We ran PBEsol on CsGeI2Br in Pmmm (-0.8% biaxial strain in the (001) plane) and found that its longest distance from I to its first shell of neighbours is 2.994 Å and its strain normal to the (001) plane is 0.521 %.
When I3 In1 Tl2 in Cmmm, No. 65 (at 4.5 GPa) is calculated with PBEsol, the longest distance from I to its first shell of neighbours is 3.423 Å and the change in volume is -12.81 %.
We ran r²SCAN+D3(BJ) on β-BiI (+0.5% biaxial strain in the (100) plane) and found that its longest distance from I to its first shell of neighbours is 3.127 Å.
When Ni2PI in Cm (+1.2% biaxial strain in the (001) plane) is calculated with PBE, the longest distance from I to its first shell of neighbours is 2.527 Å and the strain normal to the (001) plane is -1.165 %.
When I1 In1 in Cmcm, No. 63 (+1.6% uniaxial strain along [010]) is calculated with r2SCAN, the longest distance from I to its first shell of neighbours is 3.467 Å and the mean transverse strain is -0.234 %.
When As1 I1 Pb1 Sr1 in Pmm2, No. 25 is calculated with PBEsol, the longest distance from I to its first shell of neighbours is 3.174 Å.
When Cs2Ni2Cl3I3 in Cm (+0.5% uniaxial strain along [001]) is calculated with PBE, the longest distance from I to its first shell of neighbours is 2.774 Å and the mean transverse strain is -0.128 %.
We ran PBEsol on Ag5 I2 P1 S4 in Amm2, No. 38 (+1% biaxial strain in the (001) plane) and found that its longest distance from I to its first shell of neighbours is 3.161 Å and its strain normal to the (001) plane is -1.700 %.
We ran PBEsol on CaMgAsI in Pmm2 and found that its longest distance from I to its first shell of neighbours is 3.135 Å.
When Au1 I4 In1 in C2/m, No. 12 (at 1 GPa) is calculated with PBE+D3(BJ), the longest distance from I to its first shell of neighbours is 3.088 Å and the change in volume is -4.882 %.
We ran PBEsol on Br2 Cs1 I1 Pb1 in Amm2, No. 38 (+3% uniaxial strain along [100]) and found that its longest distance from I to its first shell of neighbours is 3.167 Å and its mean transverse strain is -0.409 %.
When As1 I1 W1 in Pm, No. 6 (-1.5% biaxial strain in the (001) plane) is calculated with r²SCAN+D3(BJ), the longest distance from I to its first shell of neighbours is 2.826 Å and the strain normal to the (001) plane is 0.695 %.
When demicheleite-(I) (BiSI) in Pnma (-1.5% uniaxial strain along [010]) is calculated with PBE+D3(BJ), the longest distance from I to its first shell of neighbours is 3.219 Å and the mean transverse strain is 0.601 %.
We ran PBEsol on F3 I1 Sn2 in Cmcm, No. 63 (+0.5% uniaxial strain along [100]) and found that its longest distance from I to its first shell of neighbours is 3.799 Å and its mean transverse strain is -0.134 %.
We ran PBE+D3(BJ) on Cl4 I4 Sb1 V1 in Pmmm, No. 47 and found that its longest distance from I to its first shell of neighbours is 2.970 Å.
When As3 I3 Sb4 in Cm, No. 8 (+4.5% uniaxial strain along [001]) is calculated with PBE+D3(BJ), the longest distance from I to its first shell of neighbours is 3.562 Å and the mean transverse strain is -1.806 %.